| Compound | Symmetry | Case | Theory | Remark | Work function [eV] | measured |
|---|---|---|---|---|---|---|
| TiNiGe (100) surface | Pnma | 12.2-Å-thick slab | DFT (PBEsol) | - | 2.95 | - |
| LaNi₂P₂ (100) surface | I4/mmm | 7.9-Å-thick slab | DFT (LDA) | - | 4.06 | - |
| Ru₂CoNi (110) surface | Pmmm | 6.3-Å-thick slab | DFT (PBEsol) | - | 5.14 | - |
| TiGe₂ (010) surface | Immm | 8.8-Å-thick slab | DFT (r2SCAN) | - | 4.22 | - |
| ZrTiSi₂ | - | (100)-oriented film, ca. 10 Å thick, in the ordered crystal's own setting, outermost Zr sites occupied by Nb | DFT (r2SCAN) | - | 3.99 | - |
| Ru | - | (10-10)-oriented film, approximately 12 Å thick, with Cu on the outermost Ru sites | DFT (r2SCAN) | - | 5.02 | - |
| Ta | Im-3m | (001) surface, 10.0 Å film | DFT (PBEsol) | - | 3.86 | work function 4.15 eV (single crystal, (001) face) |
| ZrSnS₂Se₂ | - | neutral vacant S site (VS) in a sheet, 36 atoms per supercell | DFT (r2SCAN) | - | 5.51 | - |
| NiPS₃ | - | neutral vacant P site (VP) in a sheet, 30 atoms per supercell | DFT (PBEsol) | doubtful | 5.02 | - |
| TiVGe₂Si₂ (100) surface | C2 | 8.3-Å-thick slab | DFT (LDA) | - | 4.52 | - |
| rock-salt InN | Fm-3m | (001) surface, 14.0 Å film | DFT (LDA) | doubtful | 4.58 | - |
| Rb₆PAs (11-20) surface | P-6m2 | 9.2-Å-thick slab | DFT (PBE) | doubtful | 2.33 | - |